DFT results

A Cl-on-S substitution (Cl_S) (4-fold site) in CaBiS₂Br in C2/m (1/12 substitution) was studied in HSE06, where its substitutional energy equals 0.19 eV.
A Pb-on-Sn substitution (Pb_Sn) in Ba₃Sn₂O₇ in I4/mmm (1/4 substitution) was studied in PBEsol, where its substitutional energy equals 2.80 eV.
BaPt₄B₄ in I4/m was studied in PBEsol, where its volume per atom equals 13.9 Å³/atom.
Within r2SCAN+D3(BJ)-ATM, a neutral In monovacancy (V_In) (site 2 of 2) in In₃Ga₅Sb₈ in P4̄m2 (32-atom cell, chemical potentials of the pure elements) (remark: doubtful) is found to have a defect formation enthalpy ΔHf of 1.98 eV.
Within r2SCAN+rVV10, a Sc-on-Ti substitution (Sc_Ti) in Ti₂NbSi₂ in P4/mbm (1/12 substitution) (remark: doubtful: it includes the strain energy of another functional's geometry) is found to have a substitutional energy of 0.47 eV.
Within r2SCAN, an O-on-N substitution (O_N) (site 2 of 4) in Ta₂WMo₃N₄ in P4mm (1/16 substitution) is found to have a DOS within ~0.4 eV of EF of 0.310 states/eV per atom.
RhPt₅ in P4/mmm was studied in PBEsol, where its volume per atom equals 14.8 Å³/atom.
Within r2SCAN+rVV10+SOC, the Ba₂MgS₂I₂ (100) surface in I4/mmm (9.9 Å slab) (remark: doubtful: it includes the strain energy of another functional's geometry) is found to have a surface energy per unit area of 0.53 J m-2.